When RuAsP [Pmn21] is calculated with r2SCAN+rVV10, the static dielectric constant is 30.
When TiSiO4 [I-4] is calculated with DFT-r2SCAN, the static dielectric constant is 5. In experiments on Ti0.5Si0.5O2 (alloy), the static permittivity is 23 (sol-gel film calcined at 600 C, 0.5 kHz to 13 MHz, approximate).
We ran r2SCAN+rVV10 on CaAs2O6 [P-31m] and found that its static dielectric constant is 10.
We ran r2SCAN+rVV10 on Rb2BiSbTe4 [R-3m] and found that its static dielectric constant is 40.